HISS gives near-interface N vacancy in HfO₂/GaN(0001) (1.5 Å into the GaN from interface 1, the Ga face, (0001), of GaN against HfO2, at a site bonded to 4 Ga, Fermi level at the VBM of GaN, against N2 molecules) (remark: one site in one model; the defect moves or rebonds away from this site; includes a wider rearrangement of the stack; not checked against measurements) a formation energy (charge +2) of -2.76 eV and a formation energy (charge +1) of -0.93 eV.
RPBE//rev-vdW-DF2 gives the AlH(CH₃)/IrAl(110) adsorption system (Al/Ir-terminated, 2.9 PF₃/nm² preadsorbed) (1.02 nm² cell) (remark: the same calculation in rev-vdW-DF2 missed its lab check on clean surfaces; a bond is so stretched that an adsorbate may be little more than its pieces) a formation energy (against Al(s) and CH4(g)) of -1.01 eV and a change in adsorption energy from the clean surface (positive if weaker) of 0.42 eV.
r2SCAN+rVV10//rev-vdW-DF2 predicts that HCOO on N(CH₃)₂-precovered Mo(110) (2.7 N(CH₃)₂/nm²) (1.12 nm² cell) (remark: the same calculation in rev-vdW-DF2 missed its lab check on clean surfaces) has a formation energy (against H2O(g), CH4(g) and H2(g)) of -0.22 eV and a change in adsorption energy from the clean surface (positive if weaker) of -0.12 eV.
optB88-vdW//rev-vdW-DF2 predicts that NH2NH adsorbed on Ir(111) precovered with 2.9 PF3 per nm² (1.03 nm² cell) (remark: the same calculation in rev-vdW-DF2 missed its lab check on clean surfaces) has a formation energy (against NH3(g) and H2(g)) of 0.40 eV and a change in adsorption energy from the clean surface (positive if weaker) of -0.01 eV.
HSE06 predicts that oxygen interstitial defect in amorphous In-Ga-Zn oxide of metal composition In:Ga:Zn = 1:1:2 (at a site where it rests at charge 0 as a peroxide ion, with O bonded to Zn at 1.97 Å, In at 2.17 Å, and O bonded to Zn at 2.06 Å, Zn at 2.06 Å, Zn at 2.41 Å, Fermi level at the conduction band minimum, against ½O2) (remark: a learned potential made the glass; not checked against measurements, and a related check on crystals missed; one site in one model) has a formation energy (charge 0) of 0.84 eV and a formation energy (charge -2) of -0.78 eV.
r2SCAN+rVV10//rev-vdW-DF2 predicts that SiF3 adsorbed on Si-terminated ZrSi2(021) (axes c < a < b) (remark: the same calculation in rev-vdW-DF2 missed its lab check) has a formation energy (against HF(g), SiH4(g) and H2(g)) of -5.09 eV.
r2SCAN+rVV10//rev-vdW-DF2 gives H adatom on Si-terminated PtSi(011) (axes b < a < c) at an F precoverage of 5.1 nm⁻² (1.58 nm² cell) (remark: the same calculation in rev-vdW-DF2 missed its lab check on clean surfaces) a formation energy (against H2(g)) of 0.03 eV and a change in adsorption energy from the clean surface (positive if weaker) of 0.85 eV.
r2SCAN+rVV10//rev-vdW-DF2 predicts that Co/Si-terminated CoSi₂(110) with adsorbed SiF₃ (remark: the same calculation in rev-vdW-DF2 missed its lab check) has a formation energy (against HF(g), SiH4(g) and H2(g)) of -5.01 eV.
HISS predicts that H_i near the SiO₂/Al₀.₂₅Ga₀.₇₅N interface, both polar faces of Al₀.₂₅Ga₀.₇₅N (0.0 Å into the amorphous SiO2 from interface 2, the N face, (000-1), of Al0.25Ga0.75N against SiO2, bonded to 1 O at charge +1, bonded to 1 N at charge -1, Fermi level at the VBM of Al0.25Ga0.75N, against H2 molecules) (remark: one site in one model; the H stays a proton, with its electrons on the stack's own atoms; not checked against measurements) has a formation energy (charge 0) of 0.70 eV and a formation energy (charge -1) of 4.26 eV.
HSE06 gives interstitial H near SiO₂ on the (0001)/(000-1) faces of 4H-SiC, model 3 (1.7 Å into the 4H-SiC from interface 1, the Si face, (0001), of 4H-SiC against SiO2, bonded to 1 C at charge +1, bonded to 3 Si at charge -1, Fermi level at the VBM of 4H-SiC, against H2 molecules) (remark: one site in one model; not checked against measurements) a formation energy (charge +1) of 0.09 eV, a formation energy (charge 0) of 2.54 eV and a formation energy (charge -1) of 3.99 eV.
r2SCAN predicts that interstitial O near the interface of amorphous Al2O3 on amorphous In3GaZn2O8 (2.9 Å into the amorphous Al2O3 from interface 2, bonded to 2 Al + 1 In at charge +2, bonded to 2 Al + 1 Zn at charge -2, Fermi level at the VBM of amorphous In3GaZn2O8, against O2 molecules) (remark: one site in one model; the defect moves or rebonds away from this site; not checked against measurements) has a formation energy (charge 0) of 1.06 eV.
RPBE//rev-vdW-DF2 gives ScCp2 adsorbed on Sc/Si-terminated ScSi(010) (axes c < a < b) (remark: the same calculation in rev-vdW-DF2 missed its lab check) a formation energy (against Sc(s), CH4(g) and H2(g)) of 10.58 eV.